{"compound": "glassy Ga2O3", "system": "reaction Ga-O + HF → Ga-F + H-O of one molecule with one Ga-O bond, in the reaction product formed at one typical 2.01 Å bond, where the attacked Ga had 6 O ligands and the departing O bound 3 Ga at 107° and 131° to that bond", "method": "r2SCAN+rVV10", "remark": "a learned potential made the glass; other bonds change too; the molecule falls apart with no barrier; the attacked bond doesn't fully break", "Ga–O distance for the scissile bond (attacked to departing atom) [angstrom]": 2.39, "distance from the molecule-derived F to the attacked Ga site [angstrom]": 1.97, "distance between the F of the molecule and the transferred H [angstrom]": 2.38, "separation between the departing oxygen and the hydrogen being transferred [angstrom]": 0.99}